[DFT (PBEsol)] Ca3ZnTa4N4O8 (P-42m): calculated energy gap = 1.1 eV
[HSEsol] tetragonal CsNaPo (P4/nmm): calculated energy gap = 2.0 eV
[hybrid DFT (HSE06)] trigonal Ti2Rh3Cu (P-3m1), (10-10) slab, slab thickness = 3.7 Å: calculated energy gap = 0.0 eV
[DFT (LDA)] monoclinic Pb4SnSe5 (C2/m) (remark: doubtful: the gap is so narrow that the bands may be crossed or inverted): calculated energy gap = 0.0 eV
[DFT (PBEsol)] VCr2Fe6 (Immm) (remark: doubtful): calculated energy gap = 0.0 eV
[evGW0@r²SCAN] Li2CaMgBr6 (R3): calculated energy gap = 7.2 eV
[hybrid DFT (HSE06)] Ta10Nb, thin (001)-oriented layer, parent-cubic {510} orientation, with a thickness of about 7 Å: calculated energy gap = 0.0 eV
[hybrid DFT (HSE06)] tetragonal Fe2PtPdNi2 (P4/mmm): calculated energy gap = 0.0 eV
[DFT (r2SCAN)] hexagonal ZrCu2Sn (P63/mmc), (10-10) slab, slab thickness = 11.1 Å: calculated energy gap = 0.0 eV
[DFT (LDA)] tetragonal SrAu2Zn2 (P4/nmm), (100) slab, slab thickness = 4.5 Å: calculated energy gap = 0.0 eV
[HSEsol] orthorhombic Cd2HgS2Se (Imm2), (010) slab, slab thickness = 8.4 Å: calculated energy gap = 1.8 eV
[HSE12+SOC] monoclinic InAlPSb (P21/m), (010) slab, slab thickness = 9.9 Å: calculated energy gap = 0.0 eV
[hybrid DFT (HSE06)] tetragonal La2PdGa10 (I4/mmm), (101) slab, slab thickness = 4.3 Å: calculated energy gap = 0.0 eV
[PBEsol+DMFT] TiPdIn, thin (10-10)-oriented layer, ~8 Å thick, outermost In replaced by Mg: calculated energy gap = 0.0 eV
[DFT (PBEsol)] cubic Eu2RuH6 (Fm-3m), (110) slab, slab thickness = 5.2 Å: calculated energy gap = 0.0 eV
[hybrid DFT (HSE06)] orthorhombic In2NAs (Pmc21): calculated energy gap = 0.0 eV
[hybrid DFT (HSE06)] Na2AgCl3 (I4/mmm): calculated energy gap = 3.5 eV
[hybrid DFT (HSE06)] tetragonal Fe4CoPt3 (I4/mmm), (100) slab, slab thickness = 3.8 Å: calculated energy gap = 0.0 eV
[hybrid DFT (HSE06)] monoclinic Y2ZnSn (P21/m), (010) slab, slab thickness = 4.2 Å: calculated energy gap = 0.0 eV
[hybrid DFT (HSE06)] monoclinic Ru2Al3Ga (C2): calculated energy gap = 0.6 eV
[hybrid DFT (HSE06)] tetragonal IrCo4Al5 (P4/mmm), (110) slab, slab thickness = 6.1 Å: calculated energy gap = 0.0 eV
[hybrid DFT (HSE06)] tetragonal Ti6CN2 (P42/mnm), (001) slab, slab thickness = 9.1 Å: calculated energy gap = 0.0 eV
[DFT (r2SCAN)] Hf4Zr3Ti3Cu2 (R-3m): calculated energy gap = 0.0 eV
[hybrid DFT (HSE06)] orthorhombic MgZnS2 (Pmc21), (010) slab, slab thickness = 20.3 Å: calculated energy gap = 3.8 eV
[DFT (r2SCAN)] tetragonal BaMgPtGe2 (I-4m2): calculated energy gap = 0.0 eV
[DFT (r2SCAN)] rhombohedral V2CGe (R3m), (11-20) slab, slab thickness = 8.8 Å: calculated energy gap = 0.0 eV [experiment: bulk V2CGe (MAX phase, P63/mmc): band gap 0 eV (a metal, no gap)]
[r²SCAN+SOC] tetragonal Nb5WMo4 (P4/mmm): calculated energy gap = 0.0 eV
[hybrid DFT (HSE06)] CaMn4Ge6 (I-42m), (001) surface, 4.4 Å film: calculated energy gap = 0.0 eV
[hybrid DFT (HSE06)] Ca2Y4Au4ZnAgIn6 (Imm2): calculated energy gap = 0.0 eV
[GLLB-SC] Sc2Se3 (P21/m), (010) surface, 3.8 Å film: calculated energy gap = 3.7 eV [experiment: bulk Sc2Se3 (Fddd): band gap 2.13 eV]
[r²SCAN+rVV10] orthorhombic NiPS (Pca21), (100) slab, slab thickness = 10.9 Å: calculated energy gap = 0.0 eV
[hybrid DFT (HSE06)] orthorhombic CdHg2SeTe2 (Cmc21), (010) slab, slab thickness = 7.8 Å: calculated energy gap = 1.6 eV